{"formula": "Ba1 Cu2 F8", "sg": "C2", "xc": "r2SCAN", "maximum squared thickness-shear coupling factor [%]": 3.9, "maximum e31,f of a clamped film [C/m²]": 0.27, "highest piezoelectric harvester figure of merit [GPa]": 1.1}
{"formula": "stannite Cu2ZnSiSe4", "xc": "r2SCAN", "maximum squared thickness-shear coupling factor [%]": 0.0, "maximum e31,f of a clamped film [C/m²]": 0.02, "highest piezoelectric harvester figure of merit [GPa]": 0}
{"formula": "Ca1 Ge4 O9", "sg": "C2", "xc": "r2SCAN", "maximum squared thickness-shear coupling factor [%]": 16.8, "maximum e31,f of a clamped film [C/m²]": 0.82, "highest piezoelectric harvester figure of merit [GPa]": 5.9}
{"formula": "Ca1 Ni1 O6 Sr1 W1", "sg": "Pc", "xc": "r2SCAN+U and HSE06", "maximum squared thickness-shear coupling factor [%]": 0.5, "maximum e31,f of a clamped film [C/m²]": 0.37, "highest piezoelectric harvester figure of merit [GPa]": 0.85}
{"formula": "Al1 O4 Ta1", "sg": "I4_1md", "xc": "r2SCAN", "maximum squared thickness-shear coupling factor [%]": 0.9, "maximum e31,f of a clamped film [C/m²]": 0.41, "highest piezoelectric harvester figure of merit [GPa]": 0.68}
{"formula": "Cd1 Mg1 Te2", "sg": "I-42d", "xc": "r2SCAN+rVV10 and r2SCAN", "maximum squared thickness-shear coupling factor [%]": 1.1, "maximum e31,f of a clamped film [C/m²]": 0.13, "highest piezoelectric harvester figure of merit [GPa]": 0.2}
{"formula": "Ba2 In1 La1 S5", "sg": "Cmc2_1", "xc": "r2SCAN+rVV10 and r2SCAN", "maximum squared thickness-shear coupling factor [%]": 3.5, "maximum e31,f of a clamped film [C/m²]": 0.40, "highest piezoelectric harvester figure of merit [GPa]": 1.1}
{"formula": "Ag2 F2 Se1 Sr2 Te1", "sg": "P4mm", "xc": "r2SCAN", "maximum squared thickness-shear coupling factor [%]": 0.0, "maximum e31,f of a clamped film [C/m²]": 0.05, "highest piezoelectric harvester figure of merit [GPa]": 0.02}
{"formula": "Mn2FeTaO6", "sg": "R3", "xc": "r2SCAN+U and HSE06", "maximum squared thickness-shear coupling factor [%]": 9.0, "maximum e31,f of a clamped film [C/m²]": 1.30, "highest piezoelectric harvester figure of merit [GPa]": 7.1}
{"formula": "Fe1 Ni1 Sb2 Zr2", "sg": "R3m", "xc": "r2SCAN", "maximum squared thickness-shear coupling factor [%]": 1.3, "maximum e31,f of a clamped film [C/m²]": 0.68, "highest piezoelectric harvester figure of merit [GPa]": 1.8}
{"formula": "BaB2Se4", "sg": "Cc", "xc": "r2SCAN+rVV10 and r2SCAN", "maximum squared thickness-shear coupling factor [%]": 10.9, "maximum e31,f of a clamped film [C/m²]": 0.53, "highest piezoelectric harvester figure of merit [GPa]": 3.3}
{"formula": "Ca1 Mo2 O8 Y1", "sg": "I-4", "xc": "r2SCAN+U and HSE06", "maximum squared thickness-shear coupling factor [%]": 1.6, "maximum e31,f of a clamped film [C/m²]": 0.62, "highest piezoelectric harvester figure of merit [GPa]": 2.8}